AgLaZnIn2 (space group I4mm) by vdW-DF3-opt1 => volume 22.9 Å3/atom
CsRb3K2Tl2Te4 (space group Pm) by PET-OMat-S (machine-learned potential) => formation enthalpy -0.82 eV atom⁻¹
KNaLiP (space group R3m) by HSE06 => calculated band gap 0.73 eV
TiMoS2Te2 (space group P3m1) by r2SCAN+D3(BJ) (remark: without LO-TO splitting) => top zone-centre optical mode 402 cm⁻¹
Zn3As2O8 (space group P-1) by PBEsol => formation enthalpy -1.38 eV atom⁻¹
La2In3Sn (space group Cm) by AM05 => electronic density of states near the Fermi level (within about 0.2 eV) 0.664 states/eV per atom
Ca2Pt2Ga (space group Immm) by PBEsol => volume 20.7 Å3/atom
TiRhPt (space group P63/mmc) by HSE06 => volume 14.6 Å3/atom